With r²SCAN, we obtain for Ga₂N₄NiZr (No. 47) an E_form of -0.74 eV per atom.
Calculations on NbN2 (Cmce) with r²SCAN yield an E_form of -0.70 eV per atom.
Calculations on AgAl3O5 (P-6m2) with r²SCAN yield an E_form of -2.74 eV per atom.
Calculations on InMnSi (No. 2) with r²SCAN yield an E_form of -0.15 eV per atom.
Calculations on Er₂Ga₃N₅ (No. 31) (no spin) with r²SCAN yield an E_form of -1.18 eV per atom.
Calculations on Ga2Ge (Amm2) with r²SCAN yield an E_form of 0.05 eV per atom.
With r2SCAN+rVV10, we obtain for GeNi₃S₅ (No. 166) an E_form of -0.46 eV per atom.
Calculations on CaO₂V (No. 166) with r2SCANh yield an E_form of -2.86 eV per atom.
With PBEsol, we obtain for BaTi2Bi2 (I4/mmm) an E_form of -0.40 eV per atom.
Calculations on CuNi₃O₄ (No. 12) with r2SCAN+U yield an E_form of -1.11 eV per atom.
With r²SCAN, we obtain for As₄BeGe₂Zn (No. 121) an E_form of -0.22 eV per atom.
Calculations on AlO(NO3) (Pbca) with r2SCAN+rVV10 yield an E_form of -1.53 eV per atom.